Computed values

Calculations on spinel zinc aluminum selenide with r²SCAN+rVV10 yield a formation enthalpy of -1.0 eV per atom.
With r²SCAN, of the electrons alone, at long wavelengths, we obtain for magnesium indium selenide (MgIn$_2$Se$_4$) (I-4) a refractive index of 2.419 and a birefringence magnitude of 0.053.
Calculations on AgPt$_2$S$_3$ (P6$_3$mc) with r²SCAN+rVV10 yield a V/N of 18 Å³/atom.
Calculations on CaRh$_2$Si$_2$ (I4/mmm) with r²SCAN+rVV10 yield a ρ of 6.10 g cm⁻³, a decomposition energy (negative if stable) of -115 meV atom⁻¹, an E$_{coh}$ per atom of 5.74 eV per atom and a DOS at E$_F$ of 0.28 per eV per atom.
With hybrid DFT (HSE06), we obtain for K$_2$TeI$_2$Cl$_4$ (C2/m) a calculated electronic band gap of 2.8 eV.
With HSE06+D3, we obtain for AlSiAs (Pnma) a net magnetic moment μ of 0.0 μB/atom.
With r²SCAN+rVV10, we obtain for Ca$_2$PdH$_5$ (Immm) a ρ of 3.66 g cm⁻³, a decomposition energy (negative if stable) of 11 meV atom⁻¹, an E$_{coh}$ per atom of 3.19 eV per atom and a DOS at E$_F$ of 0.08 per eV per atom.
Calculations on TlAlTe$_2$ (I4/mcm) with DFT (r2SCAN) yield an ion-clamped dielectric constant of 9.77.
Calculations on Sr$_4$Al$_4$Si$_4$H$_3$ (P3m1) with DFT (r2SCAN) yield a ρ of 3.13 g cm⁻³, a decomposition energy (negative if stable) of 14 meV atom⁻¹, an E$_{coh}$ per atom of 3.65 eV per atom and a DOS at E$_F$ of 0.03 per eV per atom.
Calculations on disodium tungstate (Na$_2$WO$_4$) (C2/c) (gap: G0W0) with the Bethe-Salpeter equation (on r²SCAN's bands, from G0W0's gap) yield a calculated excitation energy of the lowest bright exciton (using the G0W0 quasiparticle gap) of 4.57 eV.
Calculations on Sr$_3$P$_4$ (Fdd2) with an independent-particle absorption spectrum (r²SCAN+rVV10, shifted to HSE06's gap) yield a birefringence Δn at 589 nm of 0.677, a real refractive index (589 nm) of 3.50 and a calculated optical absorption edge minus bandgap of 0.26 eV.
With DFT (r2SCAN), we obtain for Li$_5$La$_3$ (P4/mmm) a formation enthalpy of 0.0 eV per atom.